{"compound": "Nb₄Li₃O₁₂", "space_group": "P1", "method": "r²SCAN", "density [g/cm³]": 4.51, "energy above competing phases [meV/atom]": 87, "cohesive energy [eV/atom]": 6.06}
{"compound": "ZnBaGe", "space_group": "P6₃/mmc", "method": "r²SCAN", "density [g/cm³]": 5.52, "energy above competing phases [meV/atom]": -52, "cohesive energy [eV/atom]": 3.06, "states at Fermi level [per eV per atom]": 0.17}
{"compound": "AlInLi₂Te₄", "space_group": "I-4", "method": "r²SCAN+rVV10", "density [g/cm³]": 4.44, "energy above competing phases [meV/atom]": -1, "cohesive energy [eV/atom]": 3.24}
{"compound": "CuAl3P2Se2", "space_group": "P-4m2", "method": "r²SCAN+rVV10", "density [g/cm³]": 3.62, "energy above competing phases [meV/atom]": 6, "cohesive energy [eV/atom]": 4.21}